First-principles data

baddeleyite-type HfO₂, F-on-O substitution paired with a missing O atom (F_O–v_O), on the O site with 4 Hf neighbours at a mean 2.20 Å and the O site with 3 Hf neighbours at a mean 2.08 Å, net spin 1 μB at charge +2 and 0 μB at charge +1, in a metastable form at charge +2
functional: HISS
remark: the pair isn't bound at some charges; such values missed their lab check
Eem for electron capture at q = +2 (vertical, if radiative): 1.47 eV
E_opt (vertical), electron photoionization to the conduction band from charge +1: 3.60 eV

zinc-blende SiGe (space group #216), Se-on-Si substitution (Se_Si), an ordered alloy, net spin 0 μB at charge +2 and 1 μB at charge +1
functional: HSE06
remark: such energies were too low in their lab check
Eem for electron capture at q = +2 (vertical, if radiative): 0.63 eV
E_opt (vertical), electron photoionization to the conduction band from charge +1: 0.70 eV
vertical PL energy, valence band hole captured by the defect at q = +1: 0.40 eV
vertical excitation energy from the VBM to the defect level, initial charge state +2: 0.46 eV

Si-I, interstitial Ir (Irᵢ), net spin 1 μB at charge 0 and 0 μB at charge -1
functional: HSE06
remark: such energies were too low in their lab check
Eem for electron capture at q = 0 (vertical, if radiative): 0.31 eV
E_opt (vertical), electron photoionization to the conduction band from charge -1: 0.70 eV
vertical PL energy, valence band hole captured by the defect at q = -1: 0.44 eV
vertical excitation energy from the VBM to the defect level, initial charge state 0: 0.83 eV

α-quartz SiO₂, Hf-on-Si substitution paired with a missing O atom (Hf_Si–v_O), net spin 0 μB at charge +2 and 1 μB at charge +1, in a metastable form at charge +2
functional: HSE06
remark: one charge is never the lowest (negative U); such energies were too low in their lab check
Eem for electron capture at q = +2 (vertical, if radiative): 2.81 eV
vertical excitation energy from the VBM to the defect level, initial charge state +2: 5.02 eV

wurtzite GaN (space group #186), missing Ga atom (v_Ga), net spin 2 μB at charge -1 and 1 μB at charge -2
functional: HISS
remark: such values missed their lab check
Eem for electron capture at q = -1 (vertical, if radiative): 1.06 eV
E_opt (vertical), electron photoionization to the conduction band from charge -2: 2.49 eV
vertical PL energy, valence band hole captured by the defect at q = -2: 1.57 eV
vertical excitation energy from the VBM to the defect level, initial charge state -1: 2.99 eV

beta-Si₃N₄, interstitial Ir (Irᵢ), net spin 1 μB at charge +2 and 2 μB at charge +1
functional: DD-r2SCAN
remark: such values missed their lab check
Eem for electron capture at q = +2 (vertical, if radiative): 3.90 eV
E_opt (vertical), electron photoionization to the conduction band from charge +1: 6.21 eV
vertical PL energy, valence band hole captured by the defect at q = +1: 0.74 eV
vertical excitation energy from the VBM to the defect level, initial charge state +2: 3.05 eV

α-Al2O3 (space group R-3c), interstitial O, net spin 1 μB at charge -1 and 0 μB at charge -2
functional: DD-r2SCAN
remark: one charge is never the lowest (negative U); such values missed their lab check
Eem for electron capture at q = -1 (vertical, if radiative): 2.07 eV
E_opt (vertical), electron photoionization to the conduction band from charge -2: 8.35 eV
vertical PL energy, valence band hole captured by the defect at q = -2: 1.80 eV
vertical excitation energy from the VBM to the defect level, initial charge state -1: 8.08 eV

4H-SiC (space group P63mc), vanadium (V, which isn't a vacancy) on Si's site, on the quasi-cubic site of Si, net spin 1 μB at charge 0 and 2 μB at charge -1
functional: DD-r2SCAN
remark: such values missed their lab check
Eem for electron capture at q = 0 (vertical, if radiative): 1.08 eV
E_opt (vertical), electron photoionization to the conduction band from charge -1: 1.85 eV
vertical PL energy, valence band hole captured by the defect at q = -1: 1.65 eV
vertical excitation energy from the VBM to the defect level, initial charge state 0: 2.42 eV

cubic In₂O₃, missing In atom (v_In), on the In site with 6 O neighbours at a mean 2.18 Å, net spin 1 μB at charge -2 and 0 μB at charge -3, in a metastable form at charge -2
functional: HISS
remark: one charge is never the lowest (negative U); the host also self-traps holes; such values missed their lab check
vertical PL energy, valence band hole captured by the defect at q = -3: 1.02 eV

CuAu-type InGaAs₂, Nb-on-Ga substitution (Nb_Ga), net spin 1 μB at charge +1 and 2 μB at charge 0
functional: HISS
remark: such values missed their lab check
Eem for electron capture at q = +1 (vertical, if radiative): 0.45 eV
E_opt (vertical), electron photoionization to the conduction band from charge 0: 0.74 eV
vertical PL energy, valence band hole captured by the defect at q = 0: 0.21 eV
vertical excitation energy from the VBM to the defect level, initial charge state +1: 0.49 eV

HfZrO₄ (space group #7), Cu-on-Hf substitution (Cu_Hf), net spin 2 μB at charge -1 and 1 μB at charge -2
functional: HISS
remark: the host also self-traps holes; such values missed their lab check
vertical PL energy, valence band hole captured by the defect at q = -2: 0.60 eV
vertical excitation energy from the VBM to the defect level, initial charge state -1: 2.76 eV

monoclinic ZrO₂, In-on-Zr substitution (In_Zr), net spin 1 μB at charge 0 and 0 μB at charge -1
functional: HISS
remark: the same atoms are lower as another defect; such values missed their lab check
Eem for electron capture at q = 0 (vertical, if radiative): 3.46 eV

wurtzite ZnO, missing Zn atom (v_Zn), net spin 1 μB at charge -1 and 0 μB at charge -2
functional: HISS
remark: such values missed their lab check
Eem for electron capture at q = -1 (vertical, if radiative): 0.76 eV
E_opt (vertical), electron photoionization to the conduction band from charge -2: 2.75 eV
vertical PL energy, valence band hole captured by the defect at q = -2: 0.71 eV
vertical excitation energy from the VBM to the defect level, initial charge state -1: 2.71 eV

monoclinic Ga₂O₃, Mn-on-Ga substitution (Mn_Ga), on the Ga site with 6 O neighbours at a mean 2.00 Å, net spin 3 μB at charge +1 and 4 μB at charge 0
functional: HSE06
remark: such energies were too low in their lab check
Eem for electron capture at q = +1 (vertical, if radiative): 0.74 eV
E_opt (vertical), electron photoionization to the conduction band from charge 0: 3.34 eV

wurtzite AlN, Y-on-Al substitution paired with a missing Al atom (Y_Al–v_Al), net spin 1 μB at charge -2 and 0 μB at charge -3, in a metastable form at charge -3
functional: DD-r2SCAN
remark: such values missed their lab check
Eem for electron capture at q = -2 (vertical, if radiative): 2.19 eV
E_opt (vertical), electron photoionization to the conduction band from charge -3: 4.46 eV
vertical PL energy, valence band hole captured by the defect at q = -3: 2.19 eV
vertical excitation energy from the VBM to the defect level, initial charge state -2: 4.46 eV

InGaZnO₄ (space group #10), Re-on-Ga substitution (Re_Ga), with its cations ordered, net spin 0 μB at charge +4 and 1 μB at charge +3
functional: r²SCAN
remark: one charge would lose its carrier to a band; such energies were too low in their lab check
Eem for electron capture at q = +4 (vertical, if radiative): 1.10 eV
vertical excitation energy from the VBM to the defect level, initial charge state +4: 0.69 eV